Computed values

crystal & space group & system & method & remark & result \\
\hline
MnTiYGe2 & I-4m2 & - & r²SCAN + SOC & - & anisotropy constant K 0.16 MJ/m³; MAE 0.095 meV per magnetic atom \\
Al3Ru4B2 & P4/mmm & holes & HSE06 + SOC & - & maximum PF/τ at 600 K 0.073 ×10¹⁰ W/(m K² s); maximum PF/τ at 900 K 0.34 ×10¹⁰ W/(m K² s) \\
SrSbO2F & P21/m & - & r2SCAN & - & rms vibrational amplitude of Sr in the a direction at 298 K 0.099 angstrom; u_rms(Sr) along b at 298 K 0.084 angstrom; r.m.s. amplitude of thermal vibration of Sr along the c-axis at T = 298 K 0.112 angstrom; rms vibrational amplitude of Sb in the a direction at 298 K 0.144 angstrom; u_rms(Sb) along b at 298 K 0.092 angstrom; r.m.s. amplitude of thermal vibration of Sb along the c-axis at T = 298 K 0.100 angstrom \\
Bi2Tl3SbTe6 & C2/m & 121Sb Mössbauer spectrum & r²SCAN+rVV10 & - & electric quadrupole interaction parameter eQV_zz for antimony 0.25 mm/s; EFG Vzz (Sb) -0.58 ×10²¹ V/m²; electric field gradient asymmetry η at the antimony nucleus 0.37 \\
Ga2Mn5V & I4/mmm & - & r²SCAN + SOC & - & Ga orbital moment for magnetization along the c axis -0.004 μB; orbital moment of Ga for a-axis magnetisation -0.001 μB \\
K5CoPoO2 & P4/mmm & - & r²SCAN + SOC & - & anisotropy constant K -0.47 MJ/m³; MAE -0.76 meV per magnetic atom \\
CeNa2KCl8 & P2/m & - & r²SCAN+rVV10 shifted to the HSE06 gap & - & refractive index n (λ = 589 nm) 1.66 \\
YAG (Y3Al5O12) & Ia-3d & Hf on Al's site, site 16a at 0 0 0, in the growth that favours it most & r²SCAN with HSE06 band edges & - & E_f(q = +1, EF = E_VBM) -4.23 eV \\
AuPd4Ca2Sb3 & P-4m2 & - & r2SCAN & - & magnitude of CQ(Au) 108 MHz; highest NQR transition frequency for Au 54.1 MHz \\
CsRbIrF6 & P312 & 193Ir Mössbauer spectrum & r2SCAN & - & QS(Ir) 7.03 mm/s; EFG Vzz (Ir) 45.6 ×10²¹ V/m²; electric field gradient asymmetry η at the iridium nucleus 0.00 \\
W2InCuO8 & C2/c & Gd on the In site, growth conditions most conducive to defect formation & r²SCAN with HSE06 band edges & - & ΔHf (EF = E_VBM + Eg/2) 0.49 eV \\
Al2Bi2SrO7 & R32 & - & r2SCAN & - & one-dimensional rms displacement of Sr atoms at 0 K 0.042 angstrom; one-dimensional rms displacement of Bi atoms at 0 K 0.034 angstrom; one-dimensional rms displacement of Al atoms at 0 K 0.046 angstrom; one-dimensional rms displacement of O atoms at 0 K 0.064 angstrom \\
FeCrNb & Amm2 & - & r²SCAN + SOC & - & anisotropy constant K 0.23 MJ/m³; MAE 0.029 meV per magnetic atom \\
GaHgBr & P3m1 & - & r²SCAN+rVV10 & - & EFG Vzz (Hg) 4.24 ×10²¹ V/m²; electric field gradient asymmetry η at the mercury nucleus 0.00; magnitude of CQ(Hg) 39.6 MHz; highest NQR transition frequency for Hg 19.8 MHz \\
Cr5ZnS8 & I-4m2 & - & r²SCAN + SOC & - & μ₀H_a 0.54 T; magnetic hardness parameter κ 0.61; theoretical (BH)_max 109 kJ/m³ \\
C9H7AgN2 & P21 & S on the N site, 2a site (0.02, 0.51, 0.29), in equilibrium with the host's decomposition products & r²SCAN+rVV10 with HSE06 band edges & - & E_f(q = +1, EF = E_VBM) 0.28 eV \\
PdPuPH & P-6m2 & - & r2SCAN & - & EFG Vzz (P) -4.49 ×10²¹ V/m²; electric field gradient asymmetry η at the phosphorus nucleus 0.04; EFG Vzz (H) -0.08 ×10²¹ V/m²; electric field gradient asymmetry η at the hydrogen nucleus 0.77; magnitude of CQ(H) 0.0056 MHz; highest NQR transition frequency for H 0.0053 MHz \\
FeKIO6 & P312 & - & r2SCAN & - & magnetic moment 0.2 μB/atom \\
Au2Cu9Ge & P4/mmm & - & r2SCAN & - & EFG Vzz (Au) 2.28 ×10²¹ V/m²; electric field gradient asymmetry η at the gold nucleus 0.00; magnitude of CQ(Au) 30.1 MHz; highest NQR transition frequency for Au 15.1 MHz \\
Au2PtPd2Mn2 & C2/m & - & r2SCAN & - & magnitude of CQ(Au) 57.2 MHz; highest NQR transition frequency for Au 31.0 MHz \\
CeHoZn2As2O2 & P4mm & - & r2SCAN & 4f levels left out & calculated bandgap 0.1 eV \\
tetragonal Cu2S & - & - & HSE06 + SOC & - & intrinsic carrier concentration at 900 K 3e+15 cm⁻³ \\
rhombohedral double perovskite BiBa2SbO6 & - & Bi-on-Ba antisite, growth conditions most conducive to defect formation & r²SCAN with HSE06 band edges & further charges may be stable & E_f(q = +1, EF = E_VBM) -0.42 eV \\
ScYBa2S5 & Cmc21 & electrons & HSE06 + SOC & - & Seebeck coefficient at 300 K and a carrier concentration of 1e+21 cm⁻³ -19 uV/K \\